First-principles data

crystal, space group, case, functional, computed minimum direct band gap [eV]
rhombohedral Mg3Y2O6, R3m, -, HSE06, 3.688
monoclinic MgZnSSe, Pm, +0.8% biaxial strain parallel to (001), DD-r²SCANH, 3.750